Computed values

Crystal; Case; Method; Remark; Harmonic vibrational frequency [cm-1]
hydroxylated α-cristobalite SiO2(101) (single silanols, 4.9 OH/nm²); "loss peak (mostly the O-H stretch of hydrogen-bonded OH bonded to Si; the 3rd highest in wavenumber of 3 such) in the infrared difference spectrum (after less before, reacting groups only, field normal to the surface, 20 cm-1 line width) of the step Si-O-H* + HfCl4 → Si-O-HfCl3* + HCl (earlier: SiCl4 binds at O-H and loses Cl as HCl, then H2O replaces the grafted group's Cl with OH, releasing HCl (three times)), cell area 1.6 nm²"; r2SCAN+rVV10; "such values missed their lab check in r2SCAN+rVV10; the product may have lower forms"; 3420